formula & symmetry & system & functional & cleaving energy [J/m2] \\
\hline
Ge$_3$S$_2$I$_2$ & C2/m, no. 12 & 2D sheet, 1 layer & r²SCAN+rVV10 & 0.29 \\
SnZnSe$_2$ & P6$_3$mc, no. 186 & 2D sheet, 1 layer & rVV10 & 0.35 \\
TaMoS$_2$Se$_2$ & Pmc2$_1$, no. 26 & 2D sheet, 4 layers & r²SCAN+D3(BJ) & 0.48 \\
ordered Sb$_2$Se$_{0.5}$Te$_{2.5}$ & P2/m, no. 10 & 2D sheet, 1 layer & MACE-MPA-0+D3(BJ) (machine-learned potential) & 0.48 \\
SiBiTe$_3$ & P$\bar{3}$1m, no. 162 & 2D sheet, 1 layer & r²SCAN+D3(BJ) & 0.27 \\
Zr2TaSnSe8 & Pm & sheet, 2 layers & rVV10 & 0.42 \\
TiSn$_2$S$_6$ & R$\bar{3}$, no. 148 & 2D sheet, 1 layer & rev-vdW-DF2 & 0.30 \\
CoCl3 & C2/m & sheet, 1 layer & r²SCAN+rVV10 & 0.24 \\
ZrTi$_2$Sn$_2$S$_{10}$ & C2/m, no. 12 & 2D sheet, 2 layers & MACE-MPA-0+D3(BJ) (machine-learned potential) & 0.47 \\
ordered Hf$_{0.5}$Zr$_{0.5}$STe & P2/m, no. 10 & 2D sheet, 2 layers & r²SCAN+D3(BJ) & 0.36 \\
SnMoSe4 & Cm & sheet, 4 layers & r²SCAN+rVV10 & 0.39 \\
USbAsO6 & Cm & sheet, 2 layers & r²SCAN+D3(BJ)-ATM & 0.49 \\
ZrBrCl & R3m, no. 160 & 2D sheet, 1 layer & r²SCAN+D3(BJ) & 0.30 \\
Hf$_2$SnSe$_6$ & P$\bar{3}$1m, no. 162 & 2D sheet, 2 layers & r²SCAN+D3(BJ) & 0.32 \\
ordered MoS$_{0.5}$SeTe$_{0.5}$ & C2/m, no. 12 & 2D sheet, 2 layers & rVV10 & 0.47 \\
KSnFI2 & P21/m & sheet, 2 layers & HSE06+D3 & 0.16 \\